Calculated properties

YAg2GaS4 [I-4] by MACE-MPA-0 (machine-learned potential) → shear modulus (Hill average) 10.89 GPa, Young's modulus (Hill average) 30.37 GPa, elastic constant C11 55.20 GPa, elastic constant C12 43.98 GPa, elastic constant C13 43.43 GPa, elastic constant C33 58.44 GPa
ZrNi2P2 [I4/mmm] by BEEF-vdW → density of states within about 0.2 eV of the Fermi level 0.413 states/eV per atom